Simulation summary

crystal, symmetry, system, theory, remark, result, measured
Ba2BiTe, C2/m, -, r²SCAN+rVV10, -, theoretical smallest direct gap 0.28 eV, -
O8 Sb2 Te1, P21/c, "wavelength: 266, thickness: 1200, diameter: 40, bias: 3, gap: HSE06, bands: semilocal", AMSET (on r²SCAN's bands), -, μn (photodiode) 146.5 cm²/Vs; hole drift mobility in the photodiode 5.0 cm²/Vs, -
Ga1 Na1 Te2, Pna21, -, DFT (r2SCAN), -, ε∞ (r2SCAN) 6.00, -
C2 Sc1 V1, R-3m, -, DFT (r2SCAN), -, ρ_calc 4.77 g/cc; decomposition energy ΔEd (compound minus competing phases) 81 meV/atom; E_coh per atom 6.55 eV per atom; electronic density of states at the Fermi level N(EF) 0.18 per eV per atom, -
Ag1 Cu2 O12 Sr2 V3, I41/a, -, r²SCAN+U, the magnetic order is undecided, maximum magnetic moment on an individual atom 0.73 μ_B; volume magnetization μ0M 0.00 T; energy by which FM order is favored over the best competing order 0.0 meV per magnetic atom, -
LiHfPdIn, F-43m, "temperature: 600, bands: hse06, carriers: holes, doping: 19", "AMSET without the carriers' screening of phonons (r²SCAN's bands fitted to HSE06's, with spin-orbit coupling)", -, "AMSET thermopower at 600 K for 10¹⁹ cm⁻³ hole doping 470 uV/K; p-type PF_max (AMSET, 600 K) 91.6 μW/(cm K²); (S²σ)_max for hole doping along the highest-PF axis (AMSET, T = 600 K) 91.6 μW/(cm K²); AMSET p-type PF_best/PF_worst at 600 K and the optimal doping for the best axis 1.0; maximum p-type thermoelectric figure of merit at 600 K (assumed κL) 1.97", -
Se4 Ti3, P63/m, (30-31) surface, r²SCAN+D4, -, work function φ 4.4 eV, -
Br1 Dy1 I3 In1, P21/c, -, r²SCAN+rVV10, -, atomic volume 43 Å³ per atom, -
Ga4 Pt1 W1, F222, -, DFT (r2SCAN), -, net magnetic moment μ 0.0 Bohr magnetons per atom, -
In1 Pb1, I41md, -, "r²SCAN, from the optical spectrum", -, free-carrier plasma frequency ωp 6.71 eV, -
Ni5 O8 Si1, F-43m, -, r²SCAN+U, -, E_f -1.5 eV per atom, -
BeH2, Cmce, -, rev-vdW-DF2, -, ρ_calc 0.96 g/cc; decomposition energy ΔEd (compound minus competing phases) 122 meV/atom, BeH2 (amorphous): density = 0.65 g/cm³ (298 K)